Relaxed structures from a DFT study of interstitial O near the interface of SiO2 on the polar faces of Al0.25Ga0.75N

They can include metastable forms and reference structures, such as a clean host or a free molecule. Learned potentials proposed many of the starting structures, and made any amorphous part.

A periodic cell (Al40Ga118H12N150O147Si66, charge -1, net moment 1 μB), relaxed in HSE06:
533
Lattice="11.0371 11.4701 0 -11.9201 11.4701 0 0.8757 -0.6175 24.9292" pbc="T T T"
N -2.973 7.172 0.492
N -9.167 8.828 0.459
N -3.375 18.641 0.502
N -6.85 11.048 0.603
N 4.602 11.008 0.595
N -2.062 4.156 0.693
N 3.336 5.68 0.737
N 0.18 6.491 0.674
N -6.051 7.911 0.707
N 5.471 7.871 0.67
N -2.502 15.605 0.689
N -5.646 16.329 0.746
N 2.86 17.165 0.735
N -0.265 17.907 0.721
N 5.803 16.34 0.754
N -1.097 1.134 0.942
N 1.052 3.402 0.862
N -0.706 9.583 0.914
N -3.702 10.299 0.86
N 7.789 10.31 0.862
N -10.025 11.888 0.875
N 1.427 11.857 0.906
N -4.683 13.349 0.884
N 6.783 13.349 0.879
N 0.602 14.852 0.854
N -1.15 21.037 0.853
N -1.539 12.588 0.958
N -7.768 14.143 0.977
N 3.695 14.128 0.981
Ga 4.067 9.214 1.147
Ga 1.977 7.065 1.185
Ga -7.377 9.286 1.227
Ga -3.871 16.864 1.247
Ga -0.298 4.731 1.324
Ga -3.442 5.399 1.252
Ga -1.167 7.723 1.26
Ga -4.254 8.489 1.32
Ga 7.229 8.489 1.314
Al -10.412 10.067 1.285
Ga -8.162 12.308 1.331
Ga -0.757 16.16 1.345
Ga 1.493 18.491 1.277
Ga -1.602 19.183 1.251
Ga -2.464 2.39 1.411
Al 5.049 6.14 1.381
Al 9.492 10.854 1.443
Ga -5.128 11.537 1.369
Ga 6.333 11.523 1.359
Ga 3.301 12.273 1.351
Ga -2.9 13.851 1.42
Ga 2.356 15.42 1.443
Al 4.585 17.622 1.387
Al 0.603 1.663 1.464
Ga 2.812 3.967 1.453
Al -2.015 10.849 1.468
Al 0.156 13.127 1.479
Ga -5.996 14.623 1.518
Ga 5.471 14.618 1.512
Al 0.943 10.175 1.594
O 2.208 8.995 1.715
N -3.444 5.447 3.243
N -1.208 7.73 3.24
N -7.369 9.22 3.23
N -3.873 16.917 3.243
N -1.629 19.194 3.225
N 0.669 21.454 3.206
N 0.631 1.647 3.327
N -0.31 4.697 3.275
N 5.024 6.206 3.286
N 1.968 6.946 3.284
N -4.322 8.477 3.27
N 7.187 8.473 3.263
N 4.202 9.227 3.276
N -2.084 10.808 3.339
N 9.452 10.796 3.316
N -5.16 11.557 3.317
N 6.34 11.563 3.309
N -8.192 12.318 3.301
N 3.277 12.316 3.323
N 0.173 13.153 3.344
N -0.75 16.173 3.291
N 4.568 17.681 3.287
N 1.539 18.481 3.265
N 2.82 3.982 3.382
N -2.948 13.877 3.363
N 8.536 13.878 3.353
N -6.004 14.668 3.428
N 5.471 14.671 3.423
N 2.37 15.465 3.376
N 0.947 10.128 3.466
Al 2.367 8.789 3.689
Ga 1.033 3.448 3.941
Ga -2.078 4.213 3.917
Al 3.265 5.75 3.917
Ga 0.187 6.485 3.879
Ga -2.964 7.215 3.902
Al -6.055 7.98 3.871
Al 5.443 7.982 3.882
Ga -3.847 10.272 3.935
Ga 7.661 10.269 3.91
Ga -6.912 11.014 3.929
Ga 4.584 10.996 3.932
Ga -9.969 11.801 3.879
Ga -1.601 12.598 3.946
Ga 9.886 12.597 3.924
Ga -2.525 15.681 3.93
Al -5.591 16.443 3.924
Al 5.883 16.44 3.924
Al 2.826 17.216 3.916
Ga -0.269 17.956 3.881
Ga -3.393 18.687 3.896
Al 1.946 20.227 3.887
Ga -1.132 20.975 3.864
Ga -0.78 9.515 3.963
Ga 1.492 11.875 3.985
Ga -4.708 13.339 3.979
Ga 6.775 13.338 3.97
Ga -7.793 14.12 3.957
Ga 3.687 14.117 3.958
Ga 0.585 14.929 3.961
N 3.246 5.75 5.825
N -6.066 8.024 5.784
N 5.434 8.013 5.796
N 2.401 8.746 5.776
N -9.982 11.811 5.827
N -5.584 16.437 5.822
N 5.885 16.443 5.82
N 2.793 17.228 5.819
N 1.963 20.209 5.816
N -1.141 20.985 5.813
N 0.995 3.447 5.876
N -2.036 4.216 5.869
N 0.176 6.452 5.862
N -2.964 7.242 5.857
N -0.747 9.509 5.889
N -3.87 10.308 5.892
N 7.628 10.308 5.872
N -6.885 11.006 5.895
N 4.603 11.019 5.904
N 1.5 11.852 5.907
N -1.603 12.585 5.883
N 9.88 12.584 5.862
N -4.728 13.306 5.916
N 6.754 13.311 5.907
N -7.802 14.116 5.898
N 3.677 14.126 5.899
N 0.553 14.927 5.893
N -2.474 15.686 5.879
N -0.251 17.925 5.857
N -3.387 18.714 5.852
Al -0.294 4.701 6.449
Al 1.933 7.001 6.382
Al 4.13 9.247 6.409
Ga 1.062 10.023 6.416
Ga 9.432 10.784 6.439
Ga 8.544 13.871 6.449
Al 1.489 18.453 6.425
Ga 0.617 1.628 6.463
Ga 2.782 3.963 6.451
Ga -3.398 5.46 6.515
Ga 5.018 6.244 6.5
Ga -1.185 7.73 6.478
Ga -4.307 8.503 6.503
Ga 7.179 8.505 6.495
Al -7.336 9.251 6.452
Ga -2.067 10.791 6.48
Al -5.162 11.557 6.493
Al 6.327 11.556 6.48
Ga -8.223 12.312 6.48
Ga 3.273 12.317 6.501
Ga 0.164 13.112 6.504
Ga -2.94 13.872 6.463
Ga -6.021 14.658 6.49
Ga 5.46 14.658 6.487
Ga 2.341 15.431 6.46
Al -0.737 16.174 6.461
Ga -3.837 16.935 6.518
Ga 4.572 17.716 6.502
Ga -1.614 19.216 6.457
Ga 0.615 21.504 6.451
N -0.297 4.664 8.335
N 1.93 6.959 8.309
N 4.182 9.229 8.344
N -0.738 16.142 8.346
N 1.489 18.433 8.331
N 0.649 1.579 8.41
N 2.809 3.917 8.39
N -1.21 7.763 8.422
N -7.3 9.229 8.367
N -10.412 10.094 8.419
N 1.06 10.094 8.407
N -2.053 10.777 8.41
N 9.441 10.77 8.378
N -5.165 11.579 8.388
N 6.324 11.579 8.378
N -8.25 12.354 8.437
N 0.196 13.06 8.441
N -2.946 13.86 8.383
N 8.537 13.857 8.37
N -6.055 14.699 8.447
N 5.425 14.7 8.444
N 2.368 15.392 8.396
N -1.642 19.242 8.405
N -3.445 5.442 8.47
N 5.066 6.243 8.497
N -4.348 8.48 8.469
N 7.14 8.482 8.462
N 3.236 12.359 8.455
N -3.884 16.914 8.473
N 4.62 17.716 8.498
Ga 0.122 6.461 8.923
Ga 2.381 8.764 8.876
Al -7.805 14.149 8.935
Al 3.677 14.151 8.939
Ga -0.325 17.936 8.938
Ga 1.941 20.233 8.911
Ga 1.032 3.393 9.027
Ga -2.062 4.166 9.012
Ga 3.277 5.687 9.009
Ga -3.829 10.281 9.007
Ga 7.66 10.283 8.989
Ga -6.92 11.039 9.022
Ga 4.566 11.03 9.004
Al -9.969 11.841 9.033
Al 1.505 11.834 9.025
Ga -1.619 12.578 8.985
Ga 9.868 12.574 8.96
Ga -4.714 13.382 9.022
Ga 6.768 13.38 9.012
Ga 0.591 14.868 9.045
Ga -2.506 15.638 9.022
Ga 2.838 17.155 9.03
Ga -2.968 7.236 9.107
Al 5.422 8.008 9.132
Ga -0.702 9.536 9.058
Al -5.6 16.424 9.137
Al 5.879 16.422 9.135
Ga -3.406 18.709 9.1
Ga -1.146 21.008 9.062
Al -6.057 8.006 9.153
N 2.361 8.688 10.815
N -7.835 14.194 10.775
N 3.641 14.198 10.777
N 1.916 20.162 10.849
N -2.046 4.107 10.925
N 0.157 6.486 10.85
N -3.791 10.29 10.923
N 7.694 10.293 10.907
N -1.626 12.589 10.885
N 9.858 12.588 10.865
N -2.486 15.576 10.934
N -0.287 17.959 10.863
N 0.991 3.311 10.975
N 3.207 5.724 11.001
N -2.948 7.24 11.046
N -6.95 11.02 11.011
N 4.53 11.017 11
N -9.936 11.857 10.986
N 1.536 11.85 10.982
N -4.665 13.385 10.97
N 6.814 13.385 10.96
N 0.552 14.783 10.989
N 2.762 17.196 11.015
N -3.384 18.71 11.041
Al 1.879 6.956 11.133
N -6.138 8.078 11.146
N 5.344 8.078 11.13
N -0.657 9.576 11.064
N -5.605 16.403 11.102
N 5.87 16.404 11.098
N -1.1 21.049 11.063
Al 1.434 18.425 11.164
Ga 3.342 12.455 11.43
Al 0.545 1.544 11.542
Ga -0.28 4.677 11.512
Ga -10.314 10.049 11.534
Ga 1.172 10.036 11.53
Ga -2.047 10.828 11.528
Ga 9.43 10.835 11.521
Ga -5.13 11.585 11.515
Ga 6.348 11.584 11.5
Ga -8.127 12.464 11.465
Al 0.105 13.01 11.548
Al 8.579 13.84 11.538
Ga -0.723 16.145 11.524
Ga 2.747 3.898 11.638
Al 3.938 9.326 11.63
Al -2.901 13.84 11.554
Ga -6.099 14.553 11.572
Ga 5.381 14.553 11.57
Ga -3.319 5.406 11.659
Ga -1.144 7.736 11.723
Ga -4.261 8.54 11.681
Ga 7.217 8.542 11.664
Al -7.538 9.333 11.661
Ga 2.308 15.363 11.653
Ga -3.759 16.878 11.665
Ga -1.591 19.209 11.733
Ga 4.969 6.221 11.792
Ga 4.529 17.687 11.801
O -6.82 13.474 13.03
O 4.666 13.501 13.028
O -8.757 9.708 13.116
O 2.685 9.682 13.079
O 0.237 0.956 13.158
H 2.803 3.799 13.162
O -0.104 5.159 13.248
H -0.936 7.849 13.243
O -0.202 12.435 13.17
O -2.609 13.61 13.246
O 8.873 13.608 13.23
H 2.367 15.268 13.177
O -4.985 11.398 13.283
O 6.499 11.391 13.268
O -0.538 16.62 13.259
H -1.378 19.326 13.251
O -2.79 5.258 13.377
O -3.944 8.92 13.446
O 7.546 8.916 13.429
O -3.223 16.726 13.383
O 4.966 6.079 13.627
O 4.519 17.532 13.631
O -2.391 11.047 13.71
O 9.088 11.047 13.712
Si -1.619 12.558 13.942
Si 9.859 12.559 13.935
Si -3.971 10.415 14.021
Si 7.509 10.407 14.01
Si -1.401 5.251 14.182
Si -1.835 16.706 14.193
Si -6.702 13.745 14.638
Si 4.784 13.779 14.629
O 3.297 7.717 14.724
Si -8.456 9.273 14.699
Si 2.993 9.288 14.67
O 2.823 19.159 14.697
O -5.535 14.888 14.801
O 5.943 14.929 14.781
O -7.069 10.033 14.946
O 4.351 10.112 14.885
Si 4.152 6.362 14.987
Si 3.694 17.818 14.984
O -8.184 14.178 15.122
O 3.304 14.181 15.148
O -1.305 4.016 15.215
O -1.4 6.563 15.169
O -1.742 15.47 15.226
O -1.828 18.013 15.185
O 3.015 5.225 15.254
O 2.559 16.683 15.26
O -0.842 1.47 15.467
O -4.534 10.488 15.545
O 6.92 10.465 15.526
O 5.228 12.524 15.524
O -1.288 12.925 15.479
O -6.304 12.485 15.553
O 1.168 3.239 15.674
O 1.818 9.572 15.747
O 0.726 14.686 15.698
Si 2.704 3.737 15.811
O -9.589 9.571 15.816
Si 5.385 10.951 15.798
Si 2.258 15.2 15.834
O -3.731 5.593 15.903
Si -6.077 10.921 15.856
O -4.161 17.042 15.915
Si -0.398 2.959 15.992
Si -0.842 14.411 16.01
Si -4.789 15.53 16.095
Si 6.69 15.549 16.081
O -6.431 6.55 16.349
Si -2.541 6.671 16.289
Si -2.972 18.125 16.301
O 5.069 6.545 16.353
O -2.878 8.258 16.531
O 8.639 8.252 16.527
O -0.638 9.697 16.59
O -0.996 21.111 16.641
O 7.716 14.485 16.734
O -3.767 14.465 16.752
Si 0.887 9.387 17.078
O -5.971 15.715 17.188
O 5.506 15.721 17.177
Si 0.532 20.864 17.157
Si -2.055 9.405 17.342
Si 9.478 9.383 17.346
O 4.906 10.627 17.29
O 3.009 3.739 17.377
O -6.521 10.578 17.361
O 2.548 15.229 17.403
O -0.835 3.06 17.56
O 8.621 10.737 17.614
O -1.284 14.508 17.577
Si 5.592 5.738 17.694
O -2.015 6.177 17.739
O -2.935 10.735 17.652
Si 5.15 17.214 17.682
O 0.94 7.892 17.758
O -2.458 17.644 17.758
O 0.651 19.404 17.899
Si -2.387 2.967 18.067
Si -2.835 14.421 18.087
O -10.054 10.536 18.236
O 1.371 10.5 18.175
O -4.561 6.268 18.503
O 6.917 6.255 18.528
Si 3.107 4.585 18.726
O 4.372 5.604 18.735
O 3.95 17.079 18.744
O -1.604 8.93 18.826
Si 4.95 11.06 18.837
Si 2.689 16.058 18.759
O -2.04 20.379 18.843
O 1.784 5.513 18.861
Si -3.046 5.774 18.921
Si -6.546 11.027 18.91
Si 8.047 11.511 18.94
O -3.024 13.048 18.892
O 8.474 13.055 18.859
Si -3.484 17.234 18.944
Si -3.468 11.51 18.993
O 1.386 16.998 18.956
O -2.878 4.162 19.06
Si 1.311 7.041 19.118
O 6.472 11.43 19.136
O -7.459 12.362 19.068
O 4.069 12.401 19.076
O -3.321 15.623 19.074
O -5.038 11.444 19.238
Si 0.958 18.529 19.257
O 2.58 7.837 19.702
O 4.457 9.749 19.658
Si 1.222 11.077 19.697
O 3.34 3.42 19.812
O -7.04 9.739 19.78
Si -10.237 11.077 19.768
O 2.935 14.888 19.835
O 1.67 12.615 19.905
O 2.112 1.146 20.001
O 2.198 19.257 19.985
Si -8.332 13.314 20.07
Si 3.143 13.305 20.069
O 0.081 6.881 20.183
Si -1.524 9.839 20.173
Si 9.952 9.836 20.178
O -0.302 10.884 20.156
O 11.184 10.868 20.178
O -2.574 6.501 20.274
O -2.828 10.766 20.282
O 8.655 10.777 20.25
O -2.987 17.945 20.301
O -0.322 18.37 20.257
Si 3.255 9.066 20.489
Si -8.203 9.084 20.709
O 2.135 10.211 20.703
O -9.356 10.211 20.802
Si -1.278 7.118 21.032
Si -1.706 18.593 21.056
O -1.405 8.71 21.3
O -1.87 20.184 21.312
O -7.509 13.341 21.453
O 3.877 13.292 21.502
O 3.646 8.493 21.937
O -6.192 11.145 22.113
O 5.322 11.161 22.119
O -7.833 8.619 22.224
O -1.388 6.448 22.536
Si -6.642 12.607 22.584
Si 4.794 12.584 22.612
O -1.75 17.943 22.57
O 1.441 7.316 22.991
O 6.165 8.564 23.144
O -5.331 8.62 23.196
O 4.919 15.654 23.24
O 0.007 4.295 23.302
O 4.968 6.302 23.298
Si 2.734 8.24 23.251
O -5.348 13.28 23.3
O -0.436 15.751 23.303
O 1.129 18.786 23.272
O -1.254 1.924 23.388
O -2.694 4.092 23.398
O 2.766 4.739 23.363
O -4.072 6.241 23.412
O -1.627 13.353 23.384
O 5.991 13.391 23.355
O -6.667 15.303 23.428
O -3.133 15.464 23.368
O 2.323 16.171 23.358
O -4.395 17.69 23.399
O 1.563 0.866 23.515
Ga 6.001 10.293 23.539
Ga -5.442 10.364 23.541
O 1.144 12.185 23.493
Ga 1.197 5.62 23.638
O -2.742 8.311 23.566
O 8.78 8.335 23.581
O 10.332 10.366 23.642
O -3.696 10.878 23.577
O 7.736 10.873 23.594
O 4.246 18.068 23.567
Si 2.285 19.842 23.558
Si -2.512 6.728 23.674
O 2.235 9.74 23.697
O -9.403 9.873 23.679
O -1.122 10.302 23.673
O -7.783 12.183 23.736
Ga -4.886 15.069 23.735
Ga 6.58 15.159 23.73
Ga 0.76 17.041 23.695
Si -2.884 18.231 23.696
Si -1.255 3.467 23.807
Si 6.231 7.155 23.811
O 3.698 12.108 23.781
Si -1.688 14.893 23.798
Ga -0.181 0.599 23.895
Si 4.242 4.969 23.872
Si -5.317 7.218 23.862
Ga -0.597 12.009 23.907
Si 3.774 16.534 23.864
Si -2.603 9.826 24.023
Si 8.868 9.858 24.026
Si -9.169 11.429 24.047
Si 2.331 11.303 24.069
N 3.65 7.661 24.608
H 1.969 2.771 24.768
H 0.193 9.079 24.826
H -3.852 12.696 24.789
H 7.616 12.701 24.784
H 1.515 14.221 24.761
H -0.333 20.512 24.763
H 4.651 13.534 24.897
H -6.848 13.599 24.893
